Crystal & Method & Remark & Result \\
\hline
melt-quenched amorphous (Al2O3)0.418(GeO2)0.383(SiO2)0.199 & r2SCAN+rVV10 & a learned potential made the glass & density ρ 3.487 g/cm³; Young's modulus E 124 GPa; average cation CN 4.59; average bond length d_avg 1.791 Å; per-atom formation energy -2.71 eV atom⁻¹ \\
a-W64Si36 (at.%) & r2SCAN & a learned potential made the glass & density ρ 14.13 g/cm³; mean coordination number (MCN) 12.2; average bond length d_avg 2.786 Å; per-atom formation energy 0.130 eV atom⁻¹ \\
melt-quenched amorphous (In2O3)0.6(GeO2)0.4 & r2SCAN+rVV10 & a learned potential made the glass & density ρ 6.395 g/cm³; Young's modulus E 104 GPa; average cation CN 5.47; average bond length d_avg 2.087 Å; per-atom formation energy -1.80 eV atom⁻¹ \\
amorphous Ti60Ta40 oxide & r2SCAN+rVV10 & a learned potential made the glass & density ρ 5.652 g/cm³; Young's modulus E 98.2 GPa; average cation CN 5.56; average bond length d_avg 1.943 Å; per-atom formation energy -3.16 eV atom⁻¹ \\
melt-quenched amorphous (ZnO)0.551(In2O3)0.198(SiO2)0.251 & r2SCAN+rVV10 & a learned potential made the glass & density ρ 5.333 g/cm³; Young's modulus E 83.4 GPa; average cation CN 4.62; average bond length d_avg 1.990 Å; per-atom formation energy -2.00 eV atom⁻¹ \\
melt-quenched amorphous (Ta2O5)0.586(Al2O3)0.138(ZrO2)0.276 & r2SCAN+rVV10 & a learned potential made the glass & density ρ 6.978 g/cm³; Young's modulus E 112 GPa; average cation CN 5.75; average bond length d_avg 1.985 Å; per-atom formation energy -3.14 eV atom⁻¹ \\
a-Co48Fe26B9P17 (at.%) & r2SCAN & a learned potential made the glass & density ρ 7.619 g/cm³; mean coordination number (MCN) 11.9; average bond length d_avg 2.462 Å; per-atom formation energy -0.117 eV atom⁻¹ \\
melt-quenched amorphous (Al2O3)0.521(HfO2)0.291(La2O3)0.12(Nb2O5)0.068 & r2SCAN+rVV10 & a learned potential made the glass & density ρ 5.098 g/cm³; Young's modulus E 125 GPa; average cation CN 5.25; average bond length d_avg 2.011 Å; per-atom formation energy -3.37 eV atom⁻¹ \\
melt-quenched amorphous (SiO2)0.758(B2O3)0.18(Na2O)0.062 & r2SCAN+rVV10 & a learned potential made the glass & density ρ 2.152 g/cm³; Young's modulus E 46.8 GPa; average cation CN 3.88; average bond length d_avg 1.680 Å; per-atom formation energy -2.81 eV atom⁻¹ \\
amorphous Ga52Zn19Si17In12 oxide & r2SCAN+rVV10 & a learned potential made the glass & density ρ 5.009 g/cm³; Young's modulus E 104 GPa; average cation CN 4.58; average bond length d_avg 1.912 Å; per-atom formation energy -2.11 eV atom⁻¹ \\
melt-quenched amorphous (HfO2)0.693(Al2O3)0.307 & r2SCAN+rVV10 & a learned potential made the glass & density ρ 7.025 g/cm³; Young's modulus E 153 GPa; average cation CN 5.59; average bond length d_avg 1.990 Å; per-atom formation energy -3.50 eV atom⁻¹ \\
melt-quenched amorphous Hf0.57La0.43O1.127N0.438 & r2SCAN+rVV10 & a learned potential made the glass & density ρ 7.986 g/cm³; Young's modulus E 109 GPa; average cation CN 6.00; average bond length d_avg 2.289 Å; per-atom formation energy -3.13 eV atom⁻¹ \\
melt-quenched amorphous (SiO2)0.447(ZnO)0.309(GeO2)0.181(Al2O3)0.064 & r2SCAN+rVV10 & a learned potential made the glass & density ρ 3.410 g/cm³; Young's modulus E 65.1 GPa; average cation CN 4.11; average bond length d_avg 1.780 Å; per-atom formation energy -2.44 eV atom⁻¹ \\
melt-quenched amorphous Ge34S66 (at.%) & r2SCAN+rVV10 & a learned potential made the glass & density ρ 2.790 g/cm³; Young's modulus E 17.6 GPa; mean coordination number (MCN) 2.66; average bond length d_avg 2.234 Å; per-atom formation energy -0.286 eV atom⁻¹ \\
amorphous W56P19Cu15Si10 & r2SCAN & a learned potential made the glass & density ρ 13.56 g/cm³; mean coordination number (MCN) 11.4; average bond length d_avg 2.731 Å; per-atom formation energy 0.127 eV atom⁻¹ \\
melt-quenched amorphous (SiO2)0.864(B2O3)0.136 & r2SCAN+rVV10 & a learned potential made the glass & density ρ 2.165 g/cm³; Young's modulus E 59.4 GPa; average cation CN 3.76; average bond length d_avg 1.573 Å; per-atom formation energy -2.87 eV atom⁻¹ \\
melt-quenched amorphous B0.56Al0.44O0.947N0.368 & r2SCAN+rVV10 & a learned potential made the glass & density ρ 2.512 g/cm³; Young's modulus E 114 GPa; average cation CN 3.66; average bond length d_avg 1.640 Å; per-atom formation energy -2.28 eV atom⁻¹ \\
amorphous Ge13Sn13Si11Te63 & r2SCAN+rVV10 & a learned potential made the glass & density ρ 5.269 g/cm³; Young's modulus E 20.7 GPa; mean coordination number (MCN) 2.81; average bond length d_avg 2.743 Å; per-atom formation energy -0.0197 eV atom⁻¹ \\
amorphous Sb19Ge16S43Te22 & r2SCAN+rVV10 & a learned potential made the glass & density ρ 4.179 g/cm³; Young's modulus E 18.7 GPa; mean coordination number (MCN) 2.55; average bond length d_avg 2.479 Å; per-atom formation energy -0.162 eV atom⁻¹ \\
a-Fe69Si5B26 (at.%) & r2SCAN & a learned potential made the glass & density ρ 7.036 g/cm³; mean coordination number (MCN) 12.0; average bond length d_avg 2.428 Å; per-atom formation energy -0.0391 eV atom⁻¹ \\
amorphous Co64B20Zr11Nb5 & r2SCAN & a learned potential made the glass & density ρ 8.050 g/cm³; mean coordination number (MCN) 11.9; average bond length d_avg 2.511 Å; per-atom formation energy -0.0872 eV atom⁻¹ \\
a-Co76Hf11B13 (at.%) & r2SCAN & a learned potential made the glass & density ρ 9.731 g/cm³; mean coordination number (MCN) 12.1; average bond length d_avg 2.511 Å; per-atom formation energy -0.0316 eV atom⁻¹ \\
melt-quenched amorphous (SiO2)0.936(Al2O3)0.064 & r2SCAN+rVV10 & a learned potential made the glass & density ρ 2.305 g/cm³; Young's modulus E 73.0 GPa; average cation CN 4.00; average bond length d_avg 1.634 Å; per-atom formation energy -2.98 eV atom⁻¹ \\
amorphous B49Si28La23 oxynitride with 7% N & r2SCAN+rVV10 & a learned potential made the glass & density ρ 3.491 g/cm³; Young's modulus E 65.0 GPa; average cation CN 4.36; average bond length d_avg 1.914 Å; per-atom formation energy -2.85 eV atom⁻¹ \\
melt-quenched amorphous (ZrO2)0.81(Al2O3)0.101(Sc2O3)0.089 & r2SCAN+rVV10 & a learned potential made the glass & density ρ 4.954 g/cm³; Young's modulus E 139 GPa; average cation CN 6.12; average bond length d_avg 2.089 Å; per-atom formation energy -3.60 eV atom⁻¹ \\
melt-quenched amorphous Ga12Ge25Se63 (at.%) & r2SCAN+rVV10 & a learned potential made the glass & density ρ 4.438 g/cm³; Young's modulus E 23.0 GPa; mean coordination number (MCN) 2.83; average bond length d_avg 2.398 Å; per-atom formation energy -0.316 eV atom⁻¹ \\
melt-quenched amorphous Hf0.94Al0.06O1.29N0.453 & r2SCAN+rVV10 & a learned potential made the glass & density ρ 9.500 g/cm³; Young's modulus E 158 GPa; average cation CN 5.98; average bond length d_avg 2.108 Å; per-atom formation energy -3.13 eV atom⁻¹ \\
a-Fe63Si20P17 (at.%) & r2SCAN & a learned potential made the glass & density ρ 6.536 g/cm³; mean coordination number (MCN) 11.5; average bond length d_avg 2.532 Å; per-atom formation energy -0.131 eV atom⁻¹ \\
amorphous Ta60Nb33Zr7 oxide & r2SCAN+rVV10 & a learned potential made the glass & density ρ 6.173 g/cm³; Young's modulus E 85.4 GPa; average cation CN 5.68; average bond length d_avg 1.970 Å; per-atom formation energy -3.00 eV atom⁻¹ \\
amorphous Nb50W34Mo16 & r2SCAN & a learned potential made the glass & density ρ 11.84 g/cm³; mean coordination number (MCN) 12.9; average bond length d_avg 2.954 Å; per-atom formation energy 0.266 eV atom⁻¹ \\
melt-quenched amorphous (In2O3)0.477(Ga2O3)0.324(ZnO)0.198 & r2SCAN+rVV10 & a learned potential made the glass & density ρ 6.203 g/cm³; Young's modulus E 107 GPa; average cation CN 5.11; average bond length d_avg 2.059 Å; per-atom formation energy -1.84 eV atom⁻¹ \\
a-Co46Fe29Zr16Mo9 (at.%) & r2SCAN & a learned potential made the glass & density ρ 8.219 g/cm³; mean coordination number (MCN) 12.5; average bond length d_avg 2.674 Å; per-atom formation energy 0.0543 eV atom⁻¹ \\